We ran HLE16 on a (010) slab of Ba2SiO4 (P21/m) (thickness t = 14.2 Å) and found that its CBM depth below vacuum is 1.91 eV. We ran r2SCAN meta-GGA on a (11-20) slab of lithium oxide LiO (P-6m2) (thickness t = 6.2 Å) and found that its CBM depth below vacuum is 1.83 eV. When a (110) slab of sodium strontium arsenide NaSrAs (F-43m) (thickness t = 7.6 Å) is calculated with rVV10, the CBM depth below vacuum is 3.28 eV. We ran r2SCAN+D3(BJ)-ATM on the (100) surface of alpha-V2O5 (Pmmn) (3.5 Å film) and found that its CBM depth below vacuum is 5.21 eV. As measured, V2O5 (Pmmn) has an electron affinity of 6.46 eV. When the (11-20) surface of HgInPSe (R3m) (12.6 Å film) is calculated with r2SCAN meta-GGA, the CBM depth below vacuum is 4.55 eV. We ran HSE06 hybrid DFT on a (11-20) slab of thallium chromium vanadium iodide TlCrVI6 (P312) (thickness t = 3.5 Å) (remark: doubtful: a label or description may not fit the structure that was computed) and found that its CBM depth below vacuum is 3.91 eV. We ran DFT-LDA on a (110) slab of palladium chromium oxide PdCrO4 (I41md) (thickness t = 4.5 Å) and found that its CBM depth below vacuum is 6.43 eV. When a film, in (010) orientation, of copper indium sulfide CuInS2 (≈8-Å-thick layer with the outermost S substituted by O, indices in the ordered crystal's lattice basis) is calculated with HSE06 hybrid DFT, the CBM depth below vacuum is 3.97 eV. We ran DFT-LDA on a film, in (100) orientation, of Tl2HSBr (≈12-Å-thick layer with the outermost Tl substituted by Cs, indices in the ordered crystal's lattice basis) and found that its CBM depth below vacuum is 2.52 eV. When a (11-20) slab of cesium lead thallium bromide CsPbTlBr6 (P312) (thickness t = 15.1 Å) is calculated with vdW-DF2, the CBM depth below vacuum is 5.57 eV. When a sheet of ScI3 (R-3) (3 layers) is calculated with r2SCAN+D3(BJ), the CBM depth below vacuum is 4.09 eV. We ran HISS on a (100) slab of calcium titanium nitride CaTiN2 (Pmmn) (thickness t = 7.2 Å) and found that its CBM depth below vacuum is 1.38 eV.